First-principles data

crystal  system  functional  remark  strain imposed on the film's plane through the basal lattice constant (positive if tensile) [%]  strain imposed on the film's plane through lattice constant c (positive if tensile) [%]
Ga-doped rutile TiO2 with 2 Ga replacing Ti and 1 O vacancy per 8 formula units  most stable candidate in the search, (101) layer of P1 symmetry locked in plane to the RuO2 lattice  r²SCAN+rVV10  not checked against measurements; for one orientation of the dopants; the film keeps a shear from its dopants' order  -2.50  4.45